Q: What does DFT-r2SCAN give for IrRh$_{2}$Pt in I-4m2 (remark: doubtful)?
A: The c-axis resistivity–mean free path product is 4.845 10⁻¹⁶ Ω m².

Task: estimate the DFT-PBEsol result for Y$_{3}$GaN in Pm-3m (uniaxial strain ε = -0.8% along [001]).
Answer: c-axis resistivity–mean free path product 22.66 10⁻¹⁶ Ω m², strain energy E$_{s}$ 0.818 meV/atom and stress along the uniaxial loading direction (positive for tension) -1.614 GPa

Q: What does DFT-PBEsol give for NiCu5 in P-6m2?
A: The c-axis resistivity–mean free path product is 11.26 10⁻¹⁶ Ω m².

Task: estimate the DFT-r2SCAN result for MgZrCu in P4/nmm.
Answer: c-axis resistivity–mean free path product 19.09 10⁻¹⁶ Ω m²

Q: What does DFT-PBEsol give for ordered Ta$_{1.5}$Nb$_{0.5}$W in P4/mmm?
A: The c-axis resistivity–mean free path product is 8.503 10⁻¹⁶ Ω m².

Q: What does DFT-r2SCAN give for TaNi$_{2}$Al$_{3}$ in P4/mmm?
A: The c-axis resistivity–mean free path product is 11.67 10⁻¹⁶ Ω m².

Q: What does DFT-r2SCAN give for Ca$_{2}$Ir$_{2}$GaSi in P4mm?
A: The c-axis resistivity–mean free path product is 28.40 10⁻¹⁶ Ω m².

Task: estimate the DFT-r2SCAN result for SrMgAg in P4/nmm (at the lattice parameters of SrMgZn).
Answer: c-axis resistivity–mean free path product 25.52 10⁻¹⁶ Ω m²

Q: What does DFT-r2SCAN give for SrZn2Ge2 in P-3m1?
A: The c-axis resistivity–mean free path product is 30.85 10⁻¹⁶ Ω m².

Q: What does DFT-r2SCAN give for ordered W$_{0.5}$Mo$_{0.5}$Pt in P4/mmm (at the lattice parameters of WMoRh$_{2}$) (remark: doubtful)?
A: The c-axis resistivity–mean free path product is 8.966 10⁻¹⁶ Ω m².

Task: estimate the DFT-PBEsol result for PtCd$_{5}$ in P-62m (at the lattice parameters of PtAg$_{5}$).
Answer: c-axis resistivity–mean free path product 9.449 10⁻¹⁶ Ω m²

Q: What does DFT-r2SCAN give for LaNi$_{2}$P$_{2}$ in I4/mmm (under an applied pressure of 7.5 GPa)?
A: The c-axis resistivity–mean free path product is 12.32 10⁻¹⁶ Ω m².

Q: What does DFT-PBEsol give for YHfZr2N in P4/mmm (on the lattice of ScHfZr2N)?
A: The c-axis resistivity–mean free path product is 11.11 10⁻¹⁶ Ω m².

Task: estimate the DFT-r2SCAN result for SrZn$_{4}$ in I4/mmm.
Answer: c-axis resistivity–mean free path product 12.37 10⁻¹⁶ Ω m²

Q: What does DFT-PBEsol give for CaPdGe in P6$_{3}$/mmc?
A: The c-axis resistivity–mean free path product is 11.54 10⁻¹⁶ Ω m².

Task: estimate the DFT-r2SCAN result for AgAl$_{5}$ in P-3m1.
Answer: c-axis resistivity–mean free path product 9.027 10⁻¹⁶ Ω m²